Calculated properties

We ran transition-state theory on ωB97M-V//r2SCAN+rVV10 on the reaction Ru(C5H5)* + H2 → RuH* + CpH on methylated amorphous SiO2 (a model of SiOCH), with 2.8 Si-CH3 and 1.4 OH per nm², carrying the product of O-H* + RuCp2 → O-Ru(C5H5)* + CpH (1.45 nm² cell, gas at 10 Pa) (remark: not checked against measurements; one patch of a glass that a learned potential made; the slab may have a lower form; with estimated vibrations) and found that its EA (Arrhenius) for volatile product desorption at 250 °C is 2.52 eV and its log10 of the desorption rate constant of the gaseous product in s⁻¹ at 250 °C is -5.7.

When the reaction MoF5* + H2 → MoHF4* + HF on N-bound MoF5 fragment from the reaction of MoF6 with surface N-H (byproduct HF) on amorphous Si3N4 having 4.3 NH2 and 4.3 NH per nm² (1.16 nm² cell, gas at 10 Pa) is calculated with transition-state theory on r2SCAN+rVV10 (remark: not checked against measurements; its edge-sharing tetrahedra may be unusually reactive; one patch of a glass that a learned potential made; the precursor's own reaction is doubtful; the slab has a lower form), the EA (Arrhenius) for volatile product desorption at 250 °C is 0.64 eV, the log₁₀ of the Arrhenius prefactor for desorption of the gaseous reaction product, in s⁻¹, at 250 °C is 15.7 and the log10 of the desorption rate constant of the gaseous product in s⁻¹ at 250 °C is 9.5.

We ran transition-state theory on rev-vdW-DF2//r2SCAN+rVV10 on the reaction O-H* + SiHCl3 → O-SiHCl2* + HCl on amorphous Al2O3 with 7.2 OH per 100 Å² of surface (1.11 nm² cell, gas at 10 Pa) (remark: not checked against measurements; one patch of a glass that a learned potential made; other bonds change too; the slab has a lower form) and found that its EA (Arrhenius) for volatile product desorption at 250 °C is 0.30 eV and its log10 of the desorption rate constant of the gaseous product in s⁻¹ at 250 °C is 11.9.

We ran transition-state theory on optB88-vdW//r2SCAN+rVV10 on the reaction [C4H4N]* + HfCl4 → Cl* + [C4H4N]HfCl3 at a full inhibitor layer of pyrrole (bound by pyrrole + OH* → C4H4N* + H2O; 3.3 per nm²) on amorphous HfO2 with 6.7 OH per 100 Å² of surface (1.19 nm² cell, gas at 10 Pa) (remark: not checked against measurements; in the adsorbed product the ligand only bridges to the surface; one patch of a glass that a learned potential made; other bonds change too; with estimated vibrations) and found that its EA (Arrhenius) for volatile product desorption at 250 °C is 0.96 eV and its log10 of the desorption rate constant of the gaseous product in s⁻¹ at 250 °C is 10.0.